Computed values

the intermediate in the aqueous cleavage of the Si-F bond of Si(SiH3)3-F (a cluster model of silicon after a halogen's etch) by water (helped by HF), 3 further explicit waters, etchant at 1 mol/L, associative path; at this point: adduct by ωB97M-V/SMD//B3LYP-D4 => Si-F WBO (bond to leaving group) 0.45, intrinsic atomic orbital (IAO) charge on the Si center 0.49 e, leaving-fluorine IAO charge -0.59 e, Wiberg bond index of the newly formed Si–O bond 0.20
first transition state in the aqueous cleavage of the Si-F bond of Si(SiH3)3-F (a cluster model of silicon after a halogen's etch) by NH3, 3 further explicit waters, etchant at 1 mol/L, associative path; at this point: Si-N forms by ωB97M-V/SMD//B3LYP-D4 => Si-F WBO (bond to leaving group) 0.57, intrinsic atomic orbital (IAO) charge on the Si center 0.54 e, leaving-fluorine IAO charge -0.60 e
transition state in the aqueous cleavage of the Si-F bond of Si(SiH3)3-F (a cluster model of silicon after a halogen's etch) by acid hydrolysis with H3O⁺, no further explicit waters, etchant at 1 mol/L, direct path with no adduct; at this point: Si-O forms, Si-F breaks and H transfer by ωB97M-V/SMD//B3LYP-D4 => Si-F WBO (bond to leaving group) 0.14, intrinsic atomic orbital (IAO) charge on the Si center 0.35 e, leaving-fluorine IAO charge -0.50 e, Si-O WBO (bond being formed) 0.12
intermediate in the aqueous cleavage of the Si-F bond of Si(OSiH3)3-F (a cluster model of fluorinated SiO2) by HO2⁻ (keeping its O-O bond), 3 further explicit waters, etchant at 1 mol/L, associative path; at this point: adduct by ωB97M-V/SMD//B3LYP-D4 => Si-F WBO (bond to leaving group) 0.44, intrinsic atomic orbital (IAO) charge on the Si center 1.89 e, leaving-fluorine IAO charge -0.62 e
the first transition state in the aqueous cleavage of the Si-F bond of Si(OH)F2-F by acid hydrolysis with H3O⁺, 3 further explicit waters, etchant at 1 mol/L, associative path; at this point: Si-O forms by ωB97M-V/SMD//B3LYP-D4 => Si-F WBO (bond to leaving group) 0.63, intrinsic atomic orbital (IAO) charge on the Si center 2.07 e, leaving-fluorine IAO charge -0.58 e, Si-O WBO (bond being formed) 0.24
the transition state in the aqueous cleavage of the Si-F bond of Si(SiH3)3-F (a cluster model of silicon after a halogen's etch) by water (helped by H3PO4), 3 further explicit waters, etchant at 1 mol/L, direct path with no adduct; at this point: Si-O forms, Si-F breaks and 4 H transfers by ωB97M-V/SMD//B3LYP-D4 => Si-F WBO (bond to leaving group) 0.21, intrinsic atomic orbital (IAO) charge on the Si center 0.47 e, leaving-fluorine IAO charge -0.62 e, Si-O WBO (bond being formed) 0.49
second intermediate in the aqueous cleavage of the Si-F bond of Si(OH)F2-F by water (helped by HF), 3 further explicit waters, etchant at 1 mol/L, associative path; at this point: adduct by ωB97M-V/SMD//B3LYP-D4 => Si-F WBO (bond to leaving group) 0.60, intrinsic atomic orbital (IAO) charge on the Si center 2.02 e, leaving-fluorine IAO charge -0.60 e